| Crystal | System | Functional | Remark | Position of the +1/-1 charge transition level relative to the valence-band maximum of 4H-SiC [eV] | Position of the -1/-2 charge transition level relative to the valence-band maximum of 4H-SiC [eV] |
|---|---|---|---|---|---|
| O dangling bond (backed by one Si) with added F near the interface of SiO2 on the polar faces of 4H-SiC | depth 3.3 Å in a-SiO2 from interface 1, on Si-face 4H-SiC (0001) | TASK | one site in one model; a lower structure may be missing; the passivant doesn't stay bonded at the defect; the defect moves or rebonds away from this site; its depth differs with its charge; the same calculation in HSE06 missed its lab check | 0.72 | 2.64 |